B3LYP-D4/C-PCM predicts that the third transition state in the aqueous cleavage of the Si-N bond of Si(NHSiH3)2F-NHSiH3 (a cluster model of silicon nitride) by OH⁻ (3 further explicit waters, etchant at 1 mol/L, associative path; at this point: Si-N breaks and H transfer) has a Si–N_LG distance (LG: leaving group) of 2.181 Å and an imaginary frequency magnitude of 741 cm⁻¹.

rev-vdW-DF2 predicts that Rh(CH3C(O)CHC(CH2)O)(C2H4)2 adsorbed on Rh(111) precovered with 23.5 B per nm² (1.57 nm² cell) (remark: the surface itself rearranges; the layer rearranges into a lower form than its reference; the search may have missed a lower arrangement of the layer) has a total net Bader charge summed over the adsorbate atoms of -1.97 e, a change in work function due to adsorption of -1.00 eV and an upper end of the adsorbate's harmonic vibrational spectrum of 3151 cm⁻¹.

B2GP-PLYP-D3(BJ)//ωB97X-D3(BJ) gives gaseous CHF2CHF (name: 1,2,2-trifluoroethyl radical) (remark: not checked against measurements) a vertical ionization potential of 9.94 eV, an EA_v of 0.31 eV, an adiabatic electron affinity (AEA) with the anion as a loose complex of fragments of 1.88 eV and a vertical electron detachment energy of the weakly bound anionic fragment complex of 4.61 eV.

binary-encounter-Bethe (BEB) theory on Hartree-Fock orbitals with an ωB97M-V threshold gives gaseous MoO(Me-amd) (name: (N,N'-dimethylacetamidinato)oxomolybdenum) (remark: not checked against measurements; Hartree-Fock's electronic state may differ from DFT's) a peak value of the total electron ionisation cross-section Q_ion of 19.3 Å² and an electron energy at which the ionization cross section peaks of 80 eV.

RPBE-D3//r2SCAN+rVV10 gives CF adsorbed on Si(100)-(2×1), with one Cl on each dimer atom (coverage 0.85 per nm², intact) (remark: not checked against measurements; the gap nearly closes, so it's sensitive to the cell and method; at best metastable, as a reacted form is lower in r2SCAN+rVV10) an adsorbate binding energy Eb (more negative = stronger binding) of -0.83 eV.

rev-vdW-DF2 predicts that the reaction CH3CNCH* → CH2CNCH* + H* on Al/Ir-terminated IrAl(110) (remark: this method missed its lab check) has a forward barrier Ea,fwd, referenced to the adsorbed reactant of 1.09 eV.

r2SCAN+rVV10 gives GaEt3 adsorbed on Ge(100)-(2×1), with one H on each dimer atom (coverage 0.78 per nm², intact) (remark: not checked against measurements) an adsorbate binding energy Eb (more negative = stronger binding) of -0.68 eV.

a collision-limit estimate on ωB97M(2)//PBE0-D3(BJ) with Lindemann falloff predicts that the gas-phase reaction Al(C2H5)2(dmap) → Al(CH3NCH2CH(CH3)O)(C2H5)2 + CH3 (dmap: 1-dimethylamino-2-propoxide) (remark: not checked against measurements) has a log₁₀ kub (s⁻¹), upper bound at T = 300 °C and p(N2) = 100 Pa of -10.4.

optB88-vdW//rev-vdW-DF2 gives BO* on the Ni-terminated δ-Ni2Si(100) surface (axes b < a < c) (remark: the same calculation in rev-vdW-DF2 missed its lab check) a ΔE_form with BH3, H2O and H2 gases as the energy reference of -2.08 eV.

HSE06 gives Nb_Hf defect in a free-standing 1T-HfS2 monolayer (remark: such sites, shapes and spins missed their lab check) a N_↑ − N_↓ (q = -1) of 2 μ_B, a nearest-neighbour Nb–S distance in charge state -1 of 2.55 Å, a net atomic charge of Nb from Bader analysis, charge state -1 of 1.74 e, a N_↑ − N_↓ (q = -2) of 3 μ_B, a nearest-neighbour Nb–S distance in charge state -2 of 2.58 Å and a net atomic charge of Nb from Bader analysis, charge state -2 of 1.57 e.

rev-vdW-DF2//r2SCAN+rVV10 gives hydroxylated α-Al2O3(0001) (15.3 bridging OH per nm²) with adsorbed AsH3 (coverage 0.73 per nm², intact) (remark: not checked against measurements) an adsorbate binding energy Eb (more negative = stronger binding) of -0.28 eV.

scalar-relativistic r2SCAN gives an isolated pair of neutral Sr and Cs atoms (lowest electronic state found, the interaction energy over the bare nuclei's repulsion) (remark: not checked against measurements) a ratio of the interatomic potential to the unscreened nuclear Coulomb repulsion at 3.75 Å of 2.69e-05, a ratio of the interatomic potential to the unscreened nuclear Coulomb repulsion at 4 Å of 1.48e-06 and a ratio of the interatomic potential to the unscreened nuclear Coulomb repulsion at 4.4 Å of -2.52e-05.

PBE0-D3(BJ)//ωB97X-D3(BJ) predicts that the gas-phase ion-pair formation e⁻ + IrCp(CO)(N2) → Ir(CO)(N2)⁺ + Cp⁻ + e⁻ (remark: not checked against measurements) has a thermodynamic energy threshold E_thr at 0 K of 10.08 eV.

r2SCAN on HSE06 geometries gives a silicon monovacancy (V_Si) in 3C-carborundum (3C polytype, charge -1, spin 3/2, about Td symmetry, nucleus: Si with 4 C at 1.88 to 1.89 Å, 3.58 Å from the atom with the most spin, mean of 6 alike) an atomic spin population (Voronoi partitioning) of 0.000 electrons.

r2SCAN+rVV10//rev-vdW-DF2 gives atomic Ti overlayer on Si-terminated TiSi2(111), Strukturbericht type C54 (1.36 nm² cell) (remark: not checked against measurements; the surface itself rearranges; lies above a mixture of thinner and denser layers in rev-vdW-DF2; may include the slab's own magnetism; the program warned about an electronic state; may be far too high, as forms that rebuild the surface were set aside) an adsorbate formation energy averaged over the layer, 5.9 nm⁻², taking Ti(s) as the zero of energy for Ti of -0.22 eV.

PBE0-D3(BJ)/SMD//B3LYP-D4 predicts that aqueous-phase Ge–Si bond scission in the SiGe model cluster Ge(SiH3)(OH)2-SiH3 by H2O with the assistance of ethylenediamine (EDA) (3 further explicit waters, etchant at 1 mol/L, associative path) (remark: this method missed its lab check) has a ΔG of the reactant complex vs. separated reactants (25 °C) of 6.2 kJ/mol, a Gibbs free energy at 25 °C of adduct intermediate Int1 referenced to the infinitely separated reactants of 39.6 kJ/mol, a ΔG_TS2 relative to the free reactants (Ge-Si breaking, T = 25 °C) of 89.7 kJ/mol, a Gibbs free energy of the second intermediate (bond cleaved, new group on the central atom) relative to the separated reactants at 25 °C of 82.4 kJ/mol, a Gibbs energy ΔG of transition state 3 (hydrogen transfer step) with respect to infinitely separated reactants at 25 °C of 83.7 kJ/mol and a product-complex free energy at 25 °C, referenced to the free reactants of -1.4 kJ/mol.